formula & symmetry & system & method & remark & result \\
\hline
intermetallic Ti$_{2}$TaCo$_{3}$(001) surface & Imma, orthorhombic & 5.9 Å film & hybrid DFT (HSE06) & - & density of states within about 0.2 eV of the Fermi level 0.580 states/eV per atom \\
InAl$_{3}$P$_{3}$Sb(11$\bar{2}$0) surface & R3m, rhombohedral & 10.1 Å film & optPBE-vdW & - & calculated smallest direct gap 1.025 eV \\
intermetallic Sc$_{4}$Zr$_{5}$ & I4/mmm, tetragonal & - & PET-OMAD-S (machine-learned potential) & without LO-TO splitting & top optical phonon 191 cm⁻¹ \\
HfVS2Se2 & C2/m & sheet, 2 layers & rVV10 & - & net moment 0.17 μB per atom \\
Fe2GaSi & P4/mmm & Zn substituting for Si, 1 in 8 & PBEsol+DMFT & - & largest lasting moment of a d shell in the paramagnet 0.386 μB; largest instantaneous moment of a d shell 1.692 μB \\
intermetallic Nb$_{2}$V$_{3}$Al & P6$_{3}$/mmc, hexagonal & $\mathrm{Mn_{Nb}}$ defect, 1 in 12 & DFT (r2SCAN) & - & lattice constant a 4.907 Å; lattice constant c 8.696 Å; mean distance from the doped site to its 16 nearest neighbours 2.988 Å; change in volume per atom -0.438 % \\
Ba$_{2}$ScZrO$_{6}$ (barium scandium zirconium oxide) & Fm$\bar{3}$m, cubic & $\mathrm{Mo_{Zr}}$ defect, 1 in 4 & MS0 & doubtful: it includes the strain energy of another functional's geometry & substitution energy 0.11 eV \\
mohite (dicopper tin trisulfide) & - & $\mathrm{I_{S}}$ defect (site 3 of 3), 1 in 18 & DFT (r2SCAN) & - & lattice constant a 6.666 Å; lattice constant b 11.62 Å; lattice constant c 6.781 Å; mean distance from the doped site to its 4 nearest neighbours 2.799 Å; change in volume per atom 2.881 % \\
Co$_{2}$Ni$_{2}$GeSi$_{3}$ & Pm, monoclinic & neutral $\mathrm{V_{Si}}$ defect (next to 4 Co, 2 Ge and 2 Ni), 32-atom cell & r2SCAN+rVV10+SOC & - & density of states within about 0.4 eV of the Fermi level 0.407 states/eV per atom \\
SiSSe & C2/m, monoclinic & $\mathrm{B_{Si}}$ defect, 1 in 12 & r2SCAN+D3(BJ) & - & net spin moment of the cell 1 μB; largest spin moment on one atom 0.139 μB \\
Ga$_{3}$BN$_{4}$ & P$\bar{4}$3m, cubic & - & PBEsol+D3 & - & energy of formation -0.59 eV per atom \\
MgCdSeTe & R3m, rhombohedral & - & DFT (PBEsol) & - & elastic Debye temperature 184.7 K \\